DFT results

rhombohedral Bi$_2$Te$_2$S (R$\bar{3}$m, no. 166), two-dimensional crystal, 2-layer | PBE+D3(BJ) | E$_{vac}$ − E$_{CBM}$ 4.53 eV
ordered GaTe$_{0.25}$Se$_{0.25}$S$_{0.5}$, Va$_\text{S}^{0}$ (site 1 of 2) in a sheet, 32-atom supercell | DFT-r2SCAN (remark: doubtful) | E$_{vac}$ − E$_{CBM}$ 4.61 eV
monoclinic W$_3$S$_5$Te (Cm, no. 8), two-dimensional crystal, 1 monolayer | revPBE (remark: doubtful) | E$_{vac}$ − E$_{CBM}$ 3.12 eV
tetragonal silicon diselenide (I$\bar{4}$2d, no. 122), (1 1 0) surface, 6.3 Å thick film | DFT-PBE | E$_{vac}$ − E$_{CBM}$ 4.30 eV